Calculated properties

Crystal, Symmetry, Theory, Remark, ΔE_f [eV atom⁻¹]
KAuO, P63/mmc, SevenNet-0 (machine-learned potential), -, -0.45
Zr3Si3N8, "R3, rhombohedral", GGA-PBEsol, -, -1.24
In5AlP6, Immm, PET-OMat-S (machine-learned potential), -, 0.20
PtAgIr3, "R3m, rhombohedral", LDA, -, 0.16
Al3B5N8, "P3m1, trigonal", PBE+D4, doubtful: it includes the strain energy of another functional's geometry, -0.61
NbTe2, Pa-3, r²SCAN, doubtful: it includes the strain energy of another functional's geometry, -0.13
Rb3MnF5, "P4/mbm, tetragonal", PBE+U, -, -2.84
ordered Zn0.75Hg0.25Se0.25Te0.75, "R3m, rhombohedral", GGA-PBEsol, -, -0.33
ordered Hf0.5Ti0.5Si2, "F222, orthorhombic", PET-OMat-S (machine-learned potential), -, -0.48
ordered SnZr0.5Ti0.5O3, "R3m, rhombohedral", GGA-PBEsol, -, -2.43
Pb3In2O5F2, "I4/mmm, tetragonal", r²SCAN, doubtful: it includes the strain energy of another functional's geometry, -1.70
NaLaTi2O6, "P4/mmm, tetragonal", r²SCAN, doubtful: it includes the strain energy of another functional's geometry, -3.38